Computed values

monoclinic ordered Ta0.25Nb0.75O2 in C2/m
functional: MACE-MPA-0 (machine-learned potential)
ΔEf: -2.6 eV atom⁻¹

monoclinic Y3ScSi6N8O6 in Cm
functional: r2SCAN
remark: doubtful: it includes the strain energy of another functional's geometry
ΔEf: -2.3 eV atom⁻¹